When NbTi2ZrN4 (#123) is calculated with GGA-PBEsol, the lowest ω_opt(Γ) (< 0 if imaginary) is 128.7 cm⁻¹.
When cerium nickel borocarbide (#139) is calculated with GGA-PBEsol, the lowest ω_opt(Γ) (< 0 if imaginary) is 138.4 cm⁻¹.